DFT results

With DFT (r2SCAN), we obtain for polar orthorhombic (Pca21) Hf0.5Zr0.5O2 with Ge on 6.25% of the cation sites (epitaxially strained to the (001) plane of the polar phase at +2% biaxial strain, in its own lowest-energy orientation, single Hf15Zr15Ge2O64 SQS) (remark: not checked against measurements) a short lattice constant of the pseudocubic cell of 4.984 Å, a bpc (apc ≤ bpc ≤ cpc) of 5.129 Å and a largest pseudocubic lattice parameter of 5.408 Å.
With DFT-PBEsol, we obtain for monoclinic Hf0.5Zr0.5O2, space group P21/c, doped with beryllium (3.12% of cation sites) and containing 1.56% compensating oxygen vacancies (epitaxially strained to the (111) plane of the polar phase at +2% biaxial strain, in its own lowest-energy orientation, single Zr16Hf15BeO63 SQS) (remark: not checked against measurements) a short lattice constant of the pseudocubic cell of 4.945 Å, a bpc (apc ≤ bpc ≤ cpc) of 5.112 Å and a largest pseudocubic lattice parameter of 5.313 Å.
Calculations on t-phase ZrO2 (P42/nmc) with 6.25% Pb (cation-site basis) and 3.12% compensating O vacancies (O-site basis) (fully relaxed Zr30Pb2O62 supercell, one special quasi-random structure) with DFT (LDA) (remark: not checked against measurements) yield a short lattice constant of the pseudocubic cell of 5.066 Å, a bpc (apc ≤ bpc ≤ cpc) of 5.093 Å and a largest pseudocubic lattice parameter of 5.094 Å.
Calculations on tetragonal (P42/nmc) HfO2 with Y on 12.5% of the cation sites and compensating vacancies on 3.12% of the O sites, with the dopants clustered on neighbouring sites (unstrained Hf28Y4O62 supercell) with DFT-PBEsol (remark: not checked against measurements; the tetragonal cell is distorted, and is tetragonal only on average) yield a short lattice constant of the pseudocubic cell of 5.078 Å, a bpc (apc ≤ bpc ≤ cpc) of 5.101 Å and a largest pseudocubic lattice parameter of 5.166 Å.
With r2SCAN+rVV10, we obtain for (La, F)-codoped ZrO2 in the antipolar Pbca structure (3.12% cation and 1.56% anion substitution, respectively) (fully relaxed Zr31LaO63F supercell, one special quasi-random structure) (remark: not checked against measurements) a short lattice constant of the pseudocubic cell of 5.057 Å, a bpc (apc ≤ bpc ≤ cpc) of 5.107 Å and a largest pseudocubic lattice parameter of 5.273 Å.
Calculations on Hf0.5Zr0.5O2 + 37.5 at.% Sn (cation basis), orthorhombic Pbca, antipolar (fully relaxed Sn12Hf10Zr10O64 supercell, one special quasi-random structure) with DFT-PBEsol (remark: not checked against measurements) yield a short lattice constant of the pseudocubic cell of 5.011 Å, a bpc (apc ≤ bpc ≤ cpc) of 5.067 Å and a largest pseudocubic lattice parameter of 5.221 Å.
Calculations on La,F-codoped monoclinic Hf0.5Zr0.5O2 (P21/c) with La on 3.12% of cation sites and F on 1.56% of anion sites (fully relaxed Zr16Hf15LaO63F supercell, one special quasi-random structure) with hybrid DFT (HSE06) (remark: not checked against measurements) yield a short lattice constant of the pseudocubic cell of 5.164 Å, a bpc (apc ≤ bpc ≤ cpc) of 5.201 Å and a largest pseudocubic lattice parameter of 5.333 Å.
With DFT (r2SCAN), we obtain for monoclinic Hf0.5Zr0.5O2, space group P21/c, doped with aluminum (6.25% of cation sites) and containing 1.56% compensating oxygen vacancies (epitaxially strained to the (111) plane of the polar phase at +3% biaxial strain, in its own lowest-energy orientation, single Hf15Zr15Al2O63 SQS) (remark: not checked against measurements) a short lattice constant of the pseudocubic cell of 4.997 Å, a bpc (apc ≤ bpc ≤ cpc) of 5.161 Å and a largest pseudocubic lattice parameter of 5.301 Å.
Calculations on Ga,F-codoped monoclinic ZrO2 (P21/c) with Ga on 12.5% of cation sites and F on 6.25% of anion sites (fully relaxed Zr28Ga4O60F4 supercell, one special quasi-random structure) with DFT (LDA) (remark: not checked against measurements) yield a short lattice constant of the pseudocubic cell of 5.076 Å, a bpc (apc ≤ bpc ≤ cpc) of 5.108 Å and a largest pseudocubic lattice parameter of 5.289 Å.
Calculations on Hf0.5Zr0.5O2 + 9.38 at.% Si (cation basis), orthorhombic Pbca, antipolar (fully relaxed Zr15Hf14Si3O64 supercell, one special quasi-random structure) with r2SCAN+rVV10 (remark: not checked against measurements) yield a short lattice constant of the pseudocubic cell of 4.988 Å, a bpc (apc ≤ bpc ≤ cpc) of 5.073 Å and a largest pseudocubic lattice parameter of 5.182 Å.
With r2SCAN+rVV10, we obtain for (Al, Nb) co-doped monoclinic HfO2 (P21/c) with 6.25% Al and 6.25% Nb on the cation sites (fully relaxed Hf28Al2Nb2O64 supercell, one special quasi-random structure) (remark: not checked against measurements) a short lattice constant of the pseudocubic cell of 5.067 Å, a bpc (apc ≤ bpc ≤ cpc) of 5.124 Å and a largest pseudocubic lattice parameter of 5.272 Å.
With r2SCAN+rVV10, we obtain for monoclinic ZrO2, space group P21/c, doped with indium (6.25% of cation sites) and containing 1.56% compensating oxygen vacancies (epitaxially strained to the (001) plane of the polar phase at 0% biaxial strain, in its own lowest-energy orientation, single Zr30In2O63 SQS) (remark: not checked against measurements) a short lattice constant of the pseudocubic cell of 5.069 Å, a bpc (apc ≤ bpc ≤ cpc) of 5.269 Å and a largest pseudocubic lattice parameter of 5.290 Å.